Calculated properties

white tin (tin), at 6 gigapascals / r²SCAN / basal-plane ρλ: 8.029 10⁻¹⁶ Ω m² / ρλ figure of merit for c-axis transport: 8.937 10⁻¹⁶ Ω m²
γ-TiAl in P4/mmm, at 5 GPa / GGA-PBEsol / basal-plane ρλ: 7.704 10⁻¹⁶ Ω m² / ρλ figure of merit for c-axis transport: 9.827 10⁻¹⁶ Ω m²
hcp Li in P63/mmc, +1.5% uniaxial strain along [0001] / r²SCAN / basal-plane ρλ: 9.528 10⁻¹⁶ Ω m² / ρλ figure of merit for c-axis transport: 10.51 10⁻¹⁶ Ω m²
LaRuGa in No. 129 / GGA-PBEsol / basal-plane ρλ: 28.62 10⁻¹⁶ Ω m² / ρλ figure of merit for c-axis transport: 25.98 10⁻¹⁶ Ω m² / Poisson's ratio νH in the Hill approximation: 0.349